{"compound": "wurtzite GaN", "space_group": "P63mc", "system": "B on Ga's site next to F on N's site, charge +1, spin 1/2, about C1 symmetry, nucleus: Ga with 3 N at 1.91 to 1.92 Å and 1 F at 1.97 Å, 3.33 Å from the atom with the most spin", "method": "PBEsol on HSE06 geometries", "remark": "this charge is never the stable one; the isotropic part lacks core polarization", "isotropic ⁶⁹Ga hyperfine coupling a [MHz]": 124, "axial ⁶⁹Ga hyperfine coupling b (A∥ = a + 2b) [MHz]": 9.01}